When Ge$_\text{Zn}$ in zinc-blende ZnSe in F$\bar{4}$3m is calculated with DD-RSH-CAM (remark: a charge may not be stable), the luminescence band width at 300 K for capture of an electron by the defect with charge +2 is 0.44 eV.
We ran HSE06 on H$_\text{O}$ in bixbyite scandium sesquioxide (remark: this method missed its lab check on levels) and found that its emission FWHM at 300 K for hole capture in charge state 0 is 0.64 eV.
When Mo on Al's site in MgAl2O4 spinel in Fd-3m is calculated with DD-RSH-CAM, the luminescence band width at 300 K for capture of an electron by the defect with charge +1 is 0.80 eV.
We ran DD-RSH-CAM on Co$_\text{i}$ in tausonite (strontium titanium trioxide) (remark: a lower state may be missing; this method missed its lab check on levels) and found that its luminescence band width at 300 K for capture of an electron by the defect with charge +3 is 0.90 eV.
When Ti$_\text{i}$ in cubic indium monophosphide in F$\bar{4}$3m is calculated with DD-RSH-CAM (remark: a lower state may be missing; this method missed its lab check on levels), the luminescence band width at 300 K for capture of an electron by the defect with charge +3 is 0.26 eV.
We ran DD-RSH-CAM on Sb on Al's site in In3AlAs4 in P-43m (an ordered alloy) and found that its emission FWHM at 300 K for hole capture in charge state +1 is 0.26 eV.
When Au on Ga's site in alpha-Ga2O3 in R-3c is calculated with HSE06, the emission FWHM at 300 K for hole capture in charge state 0 is 0.68 eV.
We ran HSE06 on Rh$_\text{Si}$ in 4H-carborundum (lattice site of multiplicity 2 and Wyckoff letter b, bonded to 4 C, bond lengths averaging 1.89 Å) and found that its emission FWHM at 300 K for hole capture in charge state 0 is 0.41 eV.
We ran HSE06 on Sb$_\text{Ti}$ in rutile titanium(IV) oxide (remark: this method missed its lab check on levels) and found that its emission FWHM at 300 K for hole capture in charge state 0 is 0.64 eV.
When Mo on Hf's site in HfSiO4 in I41/amd is calculated with DD-RSH-CAM, the emission FWHM at 300 K for hole capture in charge state -1 is 0.79 eV.
We ran DD-RSH-CAM on Cu$_\text{Ge}$ in ordered Ge$_{0.25}$Si$_{0.75}$ in P$\bar{4}$m2 (ordered phase of the alloy) (remark: this method missed its lab check on levels) and found that its emission FWHM at 300 K for hole capture in charge state -1 is 0.23 eV.
We ran DD-RSH-CAM on Cu$_\text{Al}$ in α-aluminum(III) oxide in R$\bar{3}$c (remark: this method missed its lab check on levels) and found that its luminescence band width at 300 K for capture of an electron by the defect with charge 0 is 0.87 eV.